| Formula | Case | Theory | Remark | Result |
|---|---|---|---|---|
| amorphous GaZnO_x (Ga/Zn = 1/1) | O atom (bonded to 4 Zn; 2.62 Å from the defect) at an O vacancy holding one H (charge -1; as H on metal; the missing O was bonded to 1 Ga and 3 Zn; nearest metals Zn at 1.7 Å, Ga at 1.7 Å, Zn at 1.8 Å, Zn at 2.1 Å and Zn at 3.7 Å) | LAK on r2SCAN geometries | such values missed their lab check; a learned potential made the glass; it may ionize in a larger cell; metals trap two of the electrons; the sign means little, as η is near 1 | quadrupole coupling C_Q of ¹⁷O 2.14 MHz |
| amorphous InGaO_x (In/Ga = 1/2) | O atom (bonded to 2 In and 2 Ga; 2.43 Å from the defect) at an O vacancy holding one H (charge +1; as H on metal; the missing O was bonded to 3 In and 1 Ga; nearest metals Ga at 1.9 Å, In at 2.1 Å, In at 2.3 Å, In at 2.7 Å and In at 3.6 Å) | r2SCAN | such values missed their lab check; a learned potential made the glass | quadrupole coupling C_Q of ¹⁷O 3.01 MHz; field-gradient asymmetry η 0.67 |
| amorphous In-Ga-Zn oxide (In:Ga:Zn = 2:1:3) | O atom (bonded to 4 Zn at 1.93 to 2.06 Å), defect-free, quenched sample 5 | LAK on r2SCAN geometries | such values missed their lab check; a learned potential made the glass | quadrupole coupling C_Q of ¹⁷O 1.51 MHz |
| amorphous mixed oxide of indium, gallium and zinc in the atomic proportions 1:1:4 | O atom (bonded to 1 In and 2 Zn; to 1 In and 3 Zn without the defect; 1.87 Å from the defect) at an O vacancy (charge +2; the missing O was bonded to 1 In and 3 Zn; nearest metals Zn at 1.8 Å, Zn at 2.0 Å, Zn at 2.2 Å, In at 2.4 Å and Ga at 3.5 Å) | r2SCAN | such values missed their lab check; a learned potential made the glass | quadrupole coupling C_Q of ¹⁷O 5.61 MHz; field-gradient asymmetry η 0.48 |
| amorphous mixed oxide of indium, gallium and zinc in the atomic proportions 1:1:2 | O atom (bonded to 1 Ga and 3 Zn; 3.42 Å from the defect) at an O vacancy (charge +2; the missing O was bonded to 4 Zn; nearest metals Zn at 2.2 Å, Zn at 2.5 Å, Zn at 2.6 Å, Ga at 3.3 Å and Ga at 3.6 Å) | r2SCAN | such values missed their lab check; a learned potential made the glass | quadrupole coupling C_Q of ¹⁷O 2.58 MHz; field-gradient asymmetry η 0.86 |
| amorphous InZnO_x (In/Zn = 2/1) | O atom (bonded to 3 In; to 3 In and 1 Zn without the defect; 2.62 Å from the defect) at an O vacancy (charge 0; the missing O was bonded to 4 In; nearest metals In at 1.4 Å, In at 2.0 Å, In at 2.4 Å, In at 2.8 Å and Zn at 3.7 Å) | LAK on r2SCAN geometries | such values missed their lab check; a learned potential made the glass | quadrupole coupling C_Q of ¹⁷O 4.15 MHz |
| amorphous mixed oxide of indium, gallium and zinc in the atomic proportions 1:4:1 | O atom (bonded to 2 In and 2 Ga; 3.39 Å from the defect) at an O vacancy (charge 0; the missing O was bonded to 3 In and 1 Ga; nearest metals Ga at 1.6 Å, In at 1.8 Å, In at 2.6 Å, In at 2.7 Å and Ga at 3.2 Å) | r2SCAN | such values missed their lab check; a learned potential made the glass | quadrupole coupling C_Q of ¹⁷O -2.39 MHz; field-gradient asymmetry η 0.72 |
| amorphous Ga-Zn oxide (Ga:Zn = 5:1) | O atom (bonded to 3 Ga; 2.71 Å from the defect) at an O vacancy (charge +2; the missing O was bonded to 3 Ga; nearest metals Ga at 1.9 Å, Ga at 2.2 Å, Ga at 2.3 Å, Ga at 3.0 Å and Ga at 3.5 Å) | HSE06 on r2SCAN geometries | such values missed their lab check; a learned potential made the glass | quadrupole coupling C_Q of ¹⁷O 4.31 MHz |
| amorphous In-Ga-Zn oxide (In:Ga:Zn = 1:2:1) | O atom (bonded to 1 In, 1 Ga and 1 Zn; 2.90 Å from the defect) at an O vacancy holding one H (charge -1; as H on metal; the missing O was bonded to 1 In and 2 Ga; nearest metals Ga at 1.7 Å, Ga at 2.1 Å, Ga at 2.5 Å, In at 3.2 Å and In at 3.4 Å) | LAK on r2SCAN geometries | such values missed their lab check; a learned potential made the glass; metals trap two of the electrons, and in HSE06 such forms are almost never as stable as charge +1; includes a lasting rearrangement of the glass | quadrupole coupling C_Q of ¹⁷O -3.59 MHz |
| amorphous mixed oxide of indium, gallium and zinc in the atomic proportions 1:3:6 | O atom (bonded to 1 Ga and 2 Zn at 1.80 to 1.95 Å), non-defective cell, melt-quench realization 6 | LAK on r2SCAN geometries | such values missed their lab check; a learned potential made the glass | quadrupole coupling C_Q of ¹⁷O -2.73 MHz |
| amorphous InZnO_x (In/Zn = 5/1) | O atom (bonded to 4 In; 2.95 Å from the defect) at an O vacancy holding one H (charge +1; as H on metal; the missing O was bonded to 3 In and 1 Zn; nearest metals In at 2.1 Å, In at 2.2 Å, In at 2.6 Å, Zn at 3.3 Å and In at 3.4 Å) | HSE06 on r2SCAN geometries | such values missed their lab check; a learned potential made the glass; the sign means little, as η is near 1 | quadrupole coupling C_Q of ¹⁷O 1.24 MHz |
| amorphous InZnO_x (In/Zn = 1/5) | O atom (bonded to 2 In and 2 Zn; 3.74 Å from the defect) at interstitial H (charge +1; as a hydroxyl; nearest metals Zn at 2.2 Å, Zn at 2.3 Å, Zn at 2.4 Å, Zn at 2.5 Å and Zn at 2.6 Å) | HSE06 on r2SCAN geometries | such values missed their lab check; a learned potential made the glass | quadrupole coupling C_Q of ¹⁷O 2.09 MHz |
| amorphous Ga2O3 | O atom (bonded to 3 Ga; 1.60 Å from the defect) at an O vacancy holding two H (charge +2; as one H on metal and a hydroxyl; the missing O was bonded to 3 Ga; nearest metals Ga at 1.7 Å, Ga at 2.1 Å, Ga at 2.9 Å, Ga at 3.3 Å and Ga at 3.4 Å) | HSE06 on r2SCAN geometries | such values missed their lab check; a learned potential made the glass; the sign means little, as η is near 1 | quadrupole coupling C_Q of ¹⁷O -4.04 MHz |
| amorphous mixed oxide of indium, gallium and zinc in the atomic proportions 3:2:1 | O atom (bonded to 2 In and 1 Ga at 1.80 to 2.19 Å), non-defective cell, melt-quench realization 8 | r2SCAN with semicore states | such values missed their lab check; a learned potential made the glass | quadrupole coupling C_Q of ¹⁷O 4.79 MHz |
| amorphous In2O3 | O atom (bonded to 4 In; 3.89 Å from the defect) at interstitial H (charge -1; as H on metal; nearest metals In at 1.9 Å, In at 2.0 Å, In at 2.8 Å, In at 3.3 Å and In at 3.6 Å) | HSE06 on r2SCAN geometries | such values missed their lab check; a learned potential made the glass; usually not the lowest form at this charge | quadrupole coupling C_Q of ¹⁷O 3.28 MHz |
| amorphous mixed oxide of indium, gallium and zinc in the atomic proportions 3:1:1 | O atom (bonded to 2 In, 1 Ga and 1 Zn at 1.96 to 2.28 Å), non-defective cell, melt-quench realization 8 | LAK on r2SCAN geometries | such values missed their lab check; a learned potential made the glass | quadrupole coupling C_Q of ¹⁷O -1.25 MHz |